Calculated properties

Q: What does r2SCAN meta-GGA give for In₄LaRh₂Sr (space group Amm2, No. 38)?
A: The bulk modulus K is 70 GPa.

Q: What does r2SCAN meta-GGA give for MnNbPd₆ (space group P4/mmm, No. 123)?
A: The bulk modulus K is 183 GPa.

Q: What does r2SCAN meta-GGA give for ordered CuGa₀.₅Al₀.₅SeS (space group C2, No. 5)?
A: The bulk modulus K is 78 GPa.

Task: estimate the r²SCAN+U result for CoRhTeO6 (space group P-31c).
Answer: bulk modulus K 149 GPa

Task: estimate the r2SCAN meta-GGA result for CoMn₂Ti₃ (space group P4/mmm, No. 123).
Answer: bulk modulus K 136 GPa

Task: estimate the r2SCAN meta-GGA result for PdPt₆Ti (space group P4/mmm, No. 123).
Answer: bulk modulus K 254 GPa

Q: What does r²SCAN+rVV10 give for CsThS2F (space group P21/m)?
A: The bulk modulus K is 28 GPa.

Task: estimate the r2SCAN meta-GGA result for CrRhTa₆ (space group I4/mmm, No. 139).
Answer: bulk modulus K 224 GPa

In the lab, SnTe (rock-salt, Fm-3m) shows a bulk modulus of 42 GPa.
Q: What does r²SCAN+rVV10 give for SnTe (space group Pnma)?
A: The bulk modulus K is 26 GPa.

Task: estimate the r2SCAN meta-GGA result for Mg3CdO4 (space group Cmmm).
Answer: bulk modulus K 159 GPa

Q: What does r2SCAN meta-GGA give for ordered ZnSiSb₀.₅As₁.₅ (space group C2, No. 5)?
A: The bulk modulus K is 71 GPa.

Q: What does r2SCAN meta-GGA give for AgS₂Sm (space group P4₃2₁2, No. 96)?
A: The bulk modulus K is 52 GPa.

Q: What does r²SCAN+U give for β-AsCrO₄?
A: The bulk modulus K is 109 GPa.

Q: What does r2SCAN meta-GGA give for Ir3ZnGa2 (space group P4/mmm)?
A: The bulk modulus K is 244 GPa.

Task: estimate the r²SCAN+rVV10 result for LaBiTe (space group P4/nmm).
Answer: bulk modulus K 57 GPa

Q: What does r2SCAN meta-GGA give for Pd7SnP2 (space group I4/mmm)?
A: The bulk modulus K is 169 GPa.

In experiments on TiCr2 (C14, P63/mmc), the bulk modulus is 159 GPa.
Q: What does r2SCAN meta-GGA give for C36 TiCr2 (space group P63/mmc)?
A: The bulk modulus K is 212 GPa.

Q: What does r2SCAN meta-GGA give for IrMoTaV (space group F4̄3m, No. 216)?
A: The bulk modulus K is 255 GPa.

Q: What does r²SCAN+rVV10 give for LaSbSn₂ (space group P4/mmm, No. 123)?
A: The bulk modulus K is 61 GPa.

Task: estimate the r2SCAN meta-GGA result for In₄Pd₃Pt (space group R3̄m, No. 166).
Answer: bulk modulus K 139 GPa

Q: What does r²SCAN+U give for Ag2NiRhO4 (space group P2/m)?
A: The bulk modulus K is 146 GPa.

Task: estimate the r²SCAN+rVV10 result for C₁₃H₁₄BN₃O (space group P1, No. 1).
Answer: bulk modulus K 11 GPa

Q: What does r²SCAN+rVV10 give for ordered Mg₀.₅Zn₀.₅Se (space group R3m, No. 160)?
A: The bulk modulus K is 58 GPa.

Task: estimate the r2SCAN meta-GGA result for IrMo₂Ti₈ (space group C2/m, No. 12).
Answer: bulk modulus K 152 GPa